Compound; Space group; System; Method; E_surf [J/m2]
KAsO3(010); P-1, triclinic; -; r²SCAN; 0.22
MnCo(100); Pm-3m, cubic; -; r²SCAN; 2.32
La3Pt4In7(100); C2/m, monoclinic; -; r²SCAN; 1.00
Cu3Te2(20-1); P21/m, monoclinic; -; r²SCAN; 0.20
Hf15AuC8N8(10-1); P1, triclinic; -; r²SCAN; 2.25
Ta2W5(10-14); R-3m, rhombohedral; -; LDA; 3.81
Sr4Sn2Se9(010); Pbam, orthorhombic; -; r²SCAN+rVV10; 0.63
BiMg2O2(AsO4); Cmcm, orthorhombic; (110)-oriented surface; r²SCAN+rVV10; 1.07
NdPt3Ga2(11-21); P6/mmm, hexagonal; -; r²SCAN; 1.30
Nb8Rh(3-2-12); R-3, rhombohedral; -; r²SCAN; 2.59
Zr9C4O2(10-10); P-3c1, trigonal; -; r²SCAN; 2.02
Mn3Ni20P6(111); Fm-3m, cubic; -; r²SCAN; 1.74
BaLaTe4(001); Pmma, orthorhombic; -; r²SCAN; 0.28
Lu2Ni2Al(013); Immm, orthorhombic; no spin; r²SCAN; 1.56
Ti3CuO(130); Cmcm, orthorhombic; -; r²SCAN+rVV10; 2.10
ZnMo2O4(110); Ima2, orthorhombic; -; r²SCAN; 1.56
Y2Ni4Ga3(111); Cmce, orthorhombic; no spin; r²SCAN; 1.45
SrMg6Al2(01-12); R-3m, rhombohedral; -; r²SCAN+rVV10; 0.65
Sc5Pd2Ga5(114); Immm, orthorhombic; -; PBEsol; 1.44
AgZnAl2; R3m; (10-17) surface; r²SCAN; 0.94
BiGa2Te3(103); Immm, orthorhombic; -; RPBE; 0.07
W7Mo24Pt(211); Fm-3m, cubic; -; PBEsol; 3.32
Y4SiN3; P63/mmc; (20-23) surface; r²SCAN; 1.49
Ta2Cr3Si(11-22); P63/mmc, hexagonal; no spin; r²SCAN+rVV10; 3.63